Computed values

HSE06+D3(BJ) gives GeZr4S3Se7 [P3m1, no. 156] (remark: doubtful: the gap is so narrow that the bands may be inverted) a hole mass (harmonic mean over directions) of 0.278 m_e. PBEsol predicts that Ta4Nb3Ti [P4/mmm, no. 123] has an elastic constant C33 of 248.9 GPa, an elastic constant C44 of 45.12 GPa, a Poisson's ratio (Hill average) of 0.383, a longitudinal speed of sound in a polycrystal of 4.443 km/s, a transverse speed of sound in a polycrystal of 1.938 km/s and an elastic Debye temperature of 251.3 K. PET-OMat-S (machine-learned potential) gives PdCoO2 delafossite (shear strain of +1.2% between the [11-20] and [0001] directions) an energy relative to the unstrained cell of 0.278 meV/atom and a shear stress of 0.673 GPa. r2SCAN predicts that Cu2MnSiSe4 [I-42m, no. 121] ((001)-plane biaxial strain: -0.8%) has a lowest optical phonon at the zone centre (negative if imaginary) of 56.20 cm⁻¹. B3LYP predicts that Li2SiSe3 [Imm2, no. 44] has an elastic Debye temperature of 249.6 K. PET-OMAD-S (machine-learned potential) gives CsKNa2Te2 [P-3m1, no. 164] an energy of formation of -0.98 eV per atom. PET-MAD-S 1.6 (machine-learned potential) predicts that BeZn3Se2Te2 [Pmm2, no. 25] (under 1.5 GPa pressure) has a volume of 23.5 Å³ per atom. PBEsol gives ZrNi3B [Pm-3m, no. 221] (remark: without LO-TO splitting) a top optical phonon of 643 cm⁻¹. HSE06 predicts that ordered GaP0.8Sb0.2 [Cm, no. 8] has an energy of formation of -0.43 eV per atom. HSE06 predicts that Pd2AuSn2 [P3m1] (at 3 GPa) has a density of states within about 0.2 eV of the Fermi level of 0.268 states/eV per atom. r2SCAN predicts that TaCrMn [Imma] has a volume of 13.6 Å³ per atom. PBEsol predicts that Cu6MgAl [P-6m2] (on the lattice of Cu6ZnAl) has a density of states within about 0.2 eV of the Fermi level of 0.317 states/eV per atom. rVV10 gives ordered TiS0.25Se1.75 [P3m1, no. 156] a density of states within about 0.4 eV of the Fermi level of 0.404 states/eV per atom, a shear modulus (Hill average) of 23.05 GPa, a Young's modulus (Hill average) of 57.69 GPa, an elastic constant C11 of 108.1 GPa, an elastic constant C12 of 26.78 GPa and an elastic constant C13 of 17.68 GPa. GFN1-xTB (tight binding) predicts that InAl2P3 [Imm2, no. 44] ((001)-plane biaxial strain: +2.4%) has an energy relative to the unstrained cell of 7.242 meV/atom and a mean in-plane stress, positive in tension of 2.065 GPa. r2SCAN gives CdTlP3O6 [R3, no. 146] (remark: doubtful) a hole mass (harmonic mean over directions) of 1.563 m_e. PBEsol predicts that Cd3Zr [P4/mmm, no. 123] (remark: doubtful) has a resistivity times mean free path, ρλ (along c) of 22.43 10⁻¹⁶ Ω m².